DFT results

| Compound | System | Functional | Remark | d_min(Ti–Si) [Å] | Longest Ti–Si bond [Å] | Surface–adsorbate Ti–F bond length [Å] |
|---|---|---|---|---|---|---|
| bare (001) surface of C54-TiSi2 | surface Ti atom (bonded to 8 Si, and to F of the adsorbate; level with the adsorbate-free surface's top heavy atom) beside intact adsorbed SiF2, areal coverage of 0.64 per square nanometer | r2SCAN+rVV10 | the thin slab distorts; the surface is metastable, as it has a lower form; a bond of the surface opens | 2.57 | 3.01 | 2.14 |